{"formula": "LiCaF3", "sg": "R-3c", "xc": "PBE", "volume per atom [Å3/atom]": 14.1}
{"formula": "monoclinic SrSeO3 (strontium selenite)", "sg": "P2_1/c, #14", "xc": "PBE", "calculated density [g/cm³]": 4.14, "energy above the lowest-energy combination of other phases [meV per atom]": 61, "atomization energy per atom [eV per atom]": 4.55}
{"formula": "trigonal LiHf2PTe2", "sg": "P-3m1, #164", "xc": "r2SCAN", "calculated density [g/cm³]": 8.11, "atomization energy per atom [eV per atom]": 4.90, "total density of states (TDOS) at EF [per eV per atom]": 0.216}
{"formula": "rhombohedral LiCuSc2Se4", "sg": "R3m, #160", "xc": "r2SCAN", "magnetization M [μ_B/atom]": 0.00}
{"formula": "tetragonal B2CS", "sg": "P-4m2, #115", "xc": "r2SCAN", "volume per atom [Å3/atom]": 8.8}
{"formula": "orthorhombic Li3FeO4", "sg": "Pmn2_1, #31", "xc": "r2SCAN+U", "volume per atom [Å3/atom]": 10.3}
{"formula": "trigonal Na3Co3Al2O9", "sg": "P321, #150", "xc": "r2SCAN+U", "volume per atom [Å3/atom]": 10.2}
{"formula": "orthorhombic CsMnHfAsS2", "sg": "Cmcm, #63", "xc": "r2SCAN", "volume per atom [Å3/atom]": 26.1}
{"formula": "tetragonal RbCd2Bi2", "sg": "I4/mmm, #139", "xc": "anisotropic Eliashberg theory in PBEsol", "superconducting transition temperature from anisotropic Eliashberg theory [K]": 1.4}
{"formula": "orthorhombic Na2CuO2", "sg": "Immm, #71", "xc": "r2SCAN", "calculated density [g/cm³]": 3.64, "atomization energy per atom [eV per atom]": 3.57}
{"formula": "tetragonal KNiCoSe2", "sg": "I-4m2, #119", "xc": "r2SCAN", "calculated energy band gap [eV]": 0.00}
{"formula": "orthorhombic CsBeF3", "sg": "Pnma, #62", "xc": "r2SCAN", "calculated density [g/cm³]": 3.61, "energy above the lowest-energy combination of other phases [meV per atom]": -1, "atomization energy per atom [eV per atom]": 4.81}
{"formula": "Mg5Mn2O8", "sg": "Immm", "xc": "r2SCAN+U", "heat of formation [eV per atom]": -2.69}
{"formula": "ScNb2Si2", "sg": "I4/mmm", "xc": "r2SCAN", "calculated density [g/cm³]": 5.33, "energy above the lowest-energy combination of other phases [meV per atom]": 179, "atomization energy per atom [eV per atom]": 5.86, "total density of states (TDOS) at EF [per eV per atom]": 0.34}
{"formula": "triclinic In4Sn3O12", "sg": "P-1, #2", "xc": "r2SCAN", "calculated density [g/cm³]": 7.22, "energy above the lowest-energy combination of other phases [meV per atom]": 34, "atomization energy per atom [eV per atom]": 4.64, "experiment": "In4Sn3O12 (rhombohedral, R-3): density 7.303 g/cm³ (calculated X-ray density, X-ray diffraction)"}
{"formula": "Ca2AsI", "sg": "R-3m", "xc": "HSE06", "calculated energy band gap [eV]": 2.18}
{"formula": "Ca2Fe(CN)6", "sg": "P-31m", "xc": "r2SCAN+rVV10", "magnetization M [μ_B/atom]": 0.00}
{"formula": "trigonal V2CH2", "sg": "P-3m1, #164", "xc": "r2SCAN", "bulk modulus [GPa]": 227}
{"formula": "tetragonal LaNiBi2", "sg": "P4/nmm, #129", "xc": "r2SCAN", "magnetization M [μ_B/atom]": 0.00}
{"formula": "Ag3NiF6", "sg": "Pmma", "xc": "r2SCAN+U", "volume per atom [Å3/atom]": 14.2}
{"formula": "tetragonal LuPt2Si2", "sg": "I4/mmm, #139", "xc": "r2SCAN", "calculated density [g/cm³]": 12.34, "energy above the lowest-energy combination of other phases [meV per atom]": 62, "atomization energy per atom [eV per atom]": 6.02, "total density of states (TDOS) at EF [per eV per atom]": 0.52}
{"formula": "tetragonal K2AgCuF6", "sg": "P4/mbm, #127", "xc": "r2SCAN", "volume per atom [Å3/atom]": 14.9}
{"formula": "SmBiPo", "sg": "P4/nmm", "xc": "r2SCAN+rVV10", "heat of formation [eV per atom]": -0.93}
{"formula": "tetragonal TlIn2AlF6", "sg": "I4/mmm, #139", "xc": "r2SCAN", "calculated density [g/cm³]": 5.46, "energy above the lowest-energy combination of other phases [meV per atom]": 124, "atomization energy per atom [eV per atom]": 4.16}